Within r2SCAN+rVV10, YbB12 (Fm-3m) is found to have a shear modulus of 205 GPa and an elastic modulus (E) of 468 GPa.